Computed values

Within r2SCAN meta-GGA, Cu6 F11 O1 (space group Amm2) is found to have a magnetization of 0.28 T and an electron spin polarisation at ε_F of -100 %.
Within r2SCAN+rVV10, ordered Sn0.5Ge0.5S (space group P2_1/m) is found to have an avg. Bader charge (Sn) of 1.01 e, an avg. Bader charge (Ge) of 0.87 e and an avg. Bader charge (S) of -0.94 e.